{"formula": "Ba8Ru7O24", "sg": "P-3m1", "xc": "r2SCAN", "bulk modulus [GPa]": 111}
{"formula": "Sr2Si5N8", "sg": "Cc", "xc": "r2SCAN+rVV10", "bulk modulus [GPa]": 176}
{"formula": "Al3Be4Cu3Ca2", "sg": "Cmmm", "xc": "r2SCAN", "bulk modulus [GPa]": 90}
{"formula": "Tl5Th3", "sg": "Cmcm", "xc": "r2SCAN+rVV10", "bulk modulus [GPa]": 81}
{"formula": "BiYO", "sg": "P4/nmm", "xc": "r2SCAN", "bulk modulus [GPa]": 74}
{"formula": "CsZr2V3O12", "sg": "P213", "xc": "r2SCAN", "bulk modulus [GPa]": 62}
{"formula": "PtCo2TlO6", "sg": "Cmcm", "xc": "r2SCAN", "bulk modulus [GPa]": 69}
{"formula": "Ge3SiO8", "sg": "P-421m", "xc": "r2SCAN", "bulk modulus [GPa]": 266}
{"formula": "ReFeP", "sg": "Pnma", "xc": "r2SCAN", "bulk modulus [GPa]": 313}
{"formula": "Ru5WSc2B2", "sg": "P4/mbm", "xc": "r2SCAN", "bulk modulus [GPa]": 254}
{"formula": "NiSrO3", "sg": "Pnma", "xc": "r2SCAN+U", "bulk modulus [GPa]": 96}
{"formula": "Cu2CaO4", "sg": "P42/mmc", "xc": "r2SCAN", "bulk modulus [GPa]": 76}
{"formula": "Mo3Te2O15", "sg": "Cc", "xc": "r2SCAN", "bulk modulus [GPa]": 73}
{"formula": "LiH2AsO4", "sg": "C2/m", "xc": "r2SCAN+D4", "bulk modulus [GPa]": 76}
{"formula": "Al2SrC2", "sg": "Amm2", "xc": "r2SCAN", "bulk modulus [GPa]": 99}
{"formula": "Zr3Sb", "sg": "P42/n", "xc": "PBEsol", "bulk modulus [GPa]": 116}